Calculated properties

[r2SCAN] HfN (Fm-3m), C trapped at a vacancy of Hf, C next to 1 N, host N displaced off the lattice sites: d_min(C-N) = 1.36 Å, d(C–V_N) with the vacancy at the nearest ideal N site = 0.40 Å, shortest C–V_Hf distance = 2.7 Å